Calculations on an O atom (neighbours Ga at 1.84 Å (which has 4 O), Zn at 1.94 Å (4 O), In at 2.14 Å (5 O)) in InGaZnO4 in a low-density amorphous state at 4.75 g/cm³ (quenched structure 1, no defects, broadening of 1 eV, energy axis shifted so the ZnO peak matches experiment) with LAK with a full core hole on r²SCAN geometries (remark: such values missed their lab check; a learned potential made the glass) yield an O K-edge absorption onset at a cross section of 0.25 Mb of 531.53 eV, an E_centroid (O K-edge XAS, 528–548 eV) of 538.56 eV, a X-ray absorption peak energy Ep (O K edge, 1st of 4 peaks) of 533.2 eV, an absorption peak position E_peak at the O K edge (peak 2 of 4) of 535.8 eV, an E_peak (O K-edge absorption, peak 3 of 4) of 543.4 eV and an O K-edge XAS peak position (4th of 4 peaks) of 546.2 eV.